PtCu6(10-11) slab (R-3m), film thickness 10.4 Å by optB88-vdW (remark: doubtful: it includes the strain energy of another functional's geometry) → surface energy σ 1.7 J m⁻²
La2Au2Ga(100) slab (P4/mbm), film thickness 3.9 Å by r2SCAN+SOC (remark: doubtful: it includes the strain energy of another functional's geometry) → surface energy σ 1.1 J m⁻²